Compound; Space group; Case; Functional; HSE06 independent-particle refractive index in the long-wavelength limit; HSE06 independent-particle birefringence in the long-wavelength limit
CsCuTe3; C2/c, No. 15; wavelength: 589; HSE06 with independent particles, at long wavelengths; 2.82; 0.897
Ba4H6O; P6_3mc, No. 186; wavelength: 589; HSE06 with independent particles, at long wavelengths; 1.86; 0.009
Mg3WN4; Pmn2_1, No. 31; wavelength: 589; HSE06 with independent particles, at long wavelengths; 2.16; 0.028
ilmenite-type CuVO3; R-3; wavelength: 589; HSE06 with independent particles, at long wavelengths; 3.32; 0.275